First-principles data

[HSE06 at r2SCAN's lattice] ZnGaInO4 in P2/m, silicon-vacancy pair (Si_{Ga}–V_{Zn}), C1-symmetry configuration with q = -1, row-wise Ga–Zn order: mean Si–O distance (defect Si to 4 O neighbours) = 1.651 Å
[PBEsol at r2SCAN's lattice] m-HfO2, silicon-vacancy pair (Si_{Hf}–V_{O}), q = +2, at one 3-coordinate O site and one 4-coordinate O site, point group C1: mean Si–O distance (defect Si to 4 O neighbours) = 1.696 Å